BaMgC4 (space group Cmmm); DFT (r2SCAN) (remark: doubtful: two programs disagree under PBEsol); hole mass (harmonic mean over directions): 1.355 m_e
CsRbNa₂Ti₂O₆ (space group No. 38), [100] axis strained uniaxially by +1.2%; DFT (r2SCAN); longest distance from Cs to its first shell of neighbours: 3.710 Å; mean transverse strain: -0.289 %
MgB2C2 (space group Pnnm), at 5 GPa; hybrid DFT (HSE06); computed smallest direct gap: 2.612 eV
GePbS₄ (space group No. 82); DFT (PBEsol); formation energy: -0.2 eV/atom